Calculated properties

crystal, space group, method, result
PtCrRhO6, "P-31c, No. 163", r2SCAN, states at the Fermi level per eV per atom of its element (Pt 5d) 0.35; states at the Fermi level per eV per atom of its element (Cr 3d) 1.06; states at the Fermi level per eV per atom of its element (Rh 4d) 0.83; states at the Fermi level per eV per atom of its element (O 2p) 0.41
ScMgRuPd, "P4mm, No. 99", r2SCAN, states at the Fermi level per eV per atom of its element (Sc 3d) 0.43; states at the Fermi level per eV per atom of its element (Ru 4d) 0.60; states at the Fermi level per eV per atom of its element (Pd 4d) 0.13
Ca2PaPuN4, P2/m, r2SCAN, states at the Fermi level per eV per atom of its element (Ca 3d) 0.074; states at the Fermi level per eV per atom of its element (Pa 6d) 0.052; states at the Fermi level per eV per atom of its element (Pa 5f) 0.090; states at the Fermi level per eV per atom of its element (Pu 6d) 0.081; states at the Fermi level per eV per atom of its element (Pu 5f) 0.26; states at the Fermi level per eV per atom of its element (N 2p) 0.021
RbCd4As3, "R-3m, No. 166", r²SCAN+rVV10, states at the Fermi level per eV per atom of its element (Cd 4d) 0.001; states at the Fermi level per eV per atom of its element (As 4s) 0.00; states at the Fermi level per eV per atom of its element (As 4p) 0.029
Ba2ZnSn3, "Pmm2, No. 25", r2SCAN, states at the Fermi level per eV per atom of its element (Ba 5d) 0.61; states at the Fermi level per eV per atom of its element (Zn 3d) 0.007; states at the Fermi level per eV per atom of its element (Sn 5s) 0.063; states at the Fermi level per eV per atom of its element (Sn 5p) 0.27
SrPdGe, "I41md, No. 109", r2SCAN, states at the Fermi level per eV per atom of its element (Sr 4d) 0.29; states at the Fermi level per eV per atom of its element (Pd 4d) 0.25; states at the Fermi level per eV per atom of its element (Ge 4s) 0.027; states at the Fermi level per eV per atom of its element (Ge 4p) 0.62
LaNiGa, "C2/m, No. 12", r2SCAN, states at the Fermi level per eV per atom of its element (La 5d) 0.62; states at the Fermi level per eV per atom of its element (La 4f) 0.064; states at the Fermi level per eV per atom of its element (Ni 3d) 0.35; states at the Fermi level per eV per atom of its element (Ga 4s) 0.029; states at the Fermi level per eV per atom of its element (Ga 4p) 0.26
Ba2PdGe, "Amm2, No. 38", r2SCAN, states at the Fermi level per eV per atom of its element (Ba 5d) 0.39; states at the Fermi level per eV per atom of its element (Pd 4d) 0.17; states at the Fermi level per eV per atom of its element (Ge 4s) 0.006; states at the Fermi level per eV per atom of its element (Ge 4p) 0.44
Ba3Al2Si2, Immm, r2SCAN, states at the Fermi level per eV per atom of its element (Ba 5d) 0.56; states at the Fermi level per eV per atom of its element (Al 3p) 0.26; states at the Fermi level per eV per atom of its element (Si 3p) 0.15
Sc2PdPt, "Fm-3m, No. 225", r2SCAN, states at the Fermi level per eV per atom of its element (Sc 3d) 0.57; states at the Fermi level per eV per atom of its element (Pd 4d) 0.22; states at the Fermi level per eV per atom of its element (Pt 5d) 0.21
Rh2ZnIn, "Fm-3m, No. 225", r2SCAN, states at the Fermi level per eV per atom of its element (Rh 4d) 0.49; states at the Fermi level per eV per atom of its element (Zn 3d) 0.010; states at the Fermi level per eV per atom of its element (In 5s) 0.031; states at the Fermi level per eV per atom of its element (In 5p) 0.14
Cu5GaGe, Cmcm, r2SCAN, states at the Fermi level per eV per atom of its element (Cu 3d) 0.11; states at the Fermi level per eV per atom of its element (Ga 4s) 0.080; states at the Fermi level per eV per atom of its element (Ga 4p) 0.35; states at the Fermi level per eV per atom of its element (Ge 4s) 0.046; states at the Fermi level per eV per atom of its element (Ge 4p) 0.54
AgAuZn4, "C2/m, No. 12", r2SCAN, states at the Fermi level per eV per atom of its element (Ag 4d) 0.029; states at the Fermi level per eV per atom of its element (Au 5d) 0.041; states at the Fermi level per eV per atom of its element (Zn 3d) 0.005
ErPd2Sn, Fm-3m, r2SCAN, states at the Fermi level per eV per atom of its element (Er 5d) 0.50; states at the Fermi level per eV per atom of its element (Pd 4d) 0.27; states at the Fermi level per eV per atom of its element (Sn 5s) 0.032; states at the Fermi level per eV per atom of its element (Sn 5p) 0.53
TiCrGe, "I4/mmm, No. 139", r2SCAN, states at the Fermi level per eV per atom of its element (Ti 3d) 0.76; states at the Fermi level per eV per atom of its element (Cr 3d) 0.50; states at the Fermi level per eV per atom of its element (Ge 4s) 0.018; states at the Fermi level per eV per atom of its element (Ge 4p) 0.099
Zr2Pd2In, P4/mbm, r2SCAN, states at the Fermi level per eV per atom of its element (Zr 4d) 0.79; states at the Fermi level per eV per atom of its element (Pd 4d) 0.14; states at the Fermi level per eV per atom of its element (In 5s) 0.021; states at the Fermi level per eV per atom of its element (In 5p) 0.35
NbNi6Al, "P-6m2, No. 187", r2SCAN, states at the Fermi level per eV per atom of its element (Nb 4d) 0.37; states at the Fermi level per eV per atom of its element (Ni 3d) 0.26; states at the Fermi level per eV per atom of its element (Al 3p) 0.19
Mn5Rh6Sn, Immm, r2SCAN, states at the Fermi level per eV per atom of its element (Mn 3d) 0.24; states at the Fermi level per eV per atom of its element (Rh 4d) 0.52; states at the Fermi level per eV per atom of its element (Sn 5s) 0.036; states at the Fermi level per eV per atom of its element (Sn 5p) 0.18
Ti3Ni3Rh, P63/m, r2SCAN, states at the Fermi level per eV per atom of its element (Ti 3d) 0.97; states at the Fermi level per eV per atom of its element (Ni 3d) 0.42; states at the Fermi level per eV per atom of its element (Rh 4d) 0.33
Ca2Ir3PdAs4, "P-4m2, No. 115", r2SCAN, states at the Fermi level per eV per atom of its element (Ca 3d) 0.23; states at the Fermi level per eV per atom of its element (Ir 5d) 0.46; states at the Fermi level per eV per atom of its element (Pd 4d) 0.34; states at the Fermi level per eV per atom of its element (As 4s) 0.026; states at the Fermi level per eV per atom of its element (As 4p) 0.29
Ba2Pd3AgSb4, "P-4m2, No. 115", r²SCAN+rVV10, states at the Fermi level per eV per atom of its element (Ba 5d) 0.34; states at the Fermi level per eV per atom of its element (Pd 4d) 0.31; states at the Fermi level per eV per atom of its element (Ag 4d) 0.086; states at the Fermi level per eV per atom of its element (Sb 5s) 0.042; states at the Fermi level per eV per atom of its element (Sb 5p) 0.53
MgGaTe3, "P21/m, No. 11", r²SCAN+rVV10, states at the Fermi level per eV per atom of its element (Ga 4s) 0.11; states at the Fermi level per eV per atom of its element (Ga 4p) 0.082; states at the Fermi level per eV per atom of its element (Te 5s) 0.011; states at the Fermi level per eV per atom of its element (Te 5p) 0.18
Mn4FeCo3, Immm, r2SCAN, states at the Fermi level per eV per atom of its element (Mn 3d) 0.21; states at the Fermi level per eV per atom of its element (Fe 3d) 0.082; states at the Fermi level per eV per atom of its element (Co 3d) 0.090
Ba6MgZn2, "Immm, No. 71", r2SCAN, states at the Fermi level per eV per atom of its element (Ba 5d) 0.81; states at the Fermi level per eV per atom of its element (Zn 3d) 0.004
HfZrBiP, "P-6m2, No. 187", r2SCAN, states at the Fermi level per eV per atom of its element (Hf 5d) 0.39; states at the Fermi level per eV per atom of its element (Zr 4d) 0.46; states at the Fermi level per eV per atom of its element (Bi 6s) 0.007; states at the Fermi level per eV per atom of its element (Bi 6p) 0.050; states at the Fermi level per eV per atom of its element (P 3p) 0.020
CrIr4CuGa2, P4/mmm, r2SCAN, states at the Fermi level per eV per atom of its element (Cr 3d) 0.44; states at the Fermi level per eV per atom of its element (Ir 5d) 0.33; states at the Fermi level per eV per atom of its element (Cu 3d) 0.30; states at the Fermi level per eV per atom of its element (Ga 4s) 0.016; states at the Fermi level per eV per atom of its element (Ga 4p) 0.068
Mo2Fe3Co, "P63/mmc, No. 194", r2SCAN, states at the Fermi level per eV per atom of its element (Mo 4d) 1.08; states at the Fermi level per eV per atom of its element (Fe 3d) 0.72; states at the Fermi level per eV per atom of its element (Co 3d) 0.76
V3PtC, Pm-3m, r2SCAN, states at the Fermi level per eV per atom of its element (V 3d) 0.78; states at the Fermi level per eV per atom of its element (Pt 5d) 0.30; states at the Fermi level per eV per atom of its element (C 2p) 0.044
ScZr2AgN, "P4/mmm, No. 123", r2SCAN, states at the Fermi level per eV per atom of its element (Sc 3d) 0.52; states at the Fermi level per eV per atom of its element (Zr 4d) 0.67; states at the Fermi level per eV per atom of its element (Ag 4d) 0.12; states at the Fermi level per eV per atom of its element (N 2p) 0.039
Bi16Te3, "R-3m, No. 166", r²SCAN+rVV10, states at the Fermi level per eV per atom of its element (Bi 6s) 0.007; states at the Fermi level per eV per atom of its element (Bi 6p) 0.061; states at the Fermi level per eV per atom of its element (Te 5s) 0.011; states at the Fermi level per eV per atom of its element (Te 5p) 0.018
Bi2FeSbO8, "Cmmm, No. 65", r²SCAN+U, states at the Fermi level per eV per atom of its element (Bi 6s) 0.33; states at the Fermi level per eV per atom of its element (Bi 6p) 0.009; states at the Fermi level per eV per atom of its element (Fe 3d) 0.13; states at the Fermi level per eV per atom of its element (Sb 5s) 0.012; states at the Fermi level per eV per atom of its element (Sb 5p) 0.033; states at the Fermi level per eV per atom of its element (O 2p) 0.20
Ti3CS3, P21/m, r2SCAN, states at the Fermi level per eV per atom of its element (Ti 3d) 0.54; states at the Fermi level per eV per atom of its element (C 2p) 0.025; states at the Fermi level per eV per atom of its element (S 3p) 0.070